| Crystal | System | Functional | Remark | Infrared intensity per cell, sum of the two in-plane polarizations [km/mol] |
|---|---|---|---|---|
| α-cristobalite SiO2(101) surface with 4.9 single silanol groups per nm² | band of the Si-O stretch of O bonded to Hf and Si (one mode per cell) at the reacting site after the step Hf-O-H* + Ti(OMe)4 → Hf-O-Ti(OMe)3* + MeOH (earlier: HfCl4 binds at O-H and loses Cl as HCl, then H2O replaces the grafted group's Cl with OH, releasing HCl (three times)), 1.6 nm² surface cell | PBEsol | not checked against measurements; the product may have lower forms; rough, from few k-points | 230 |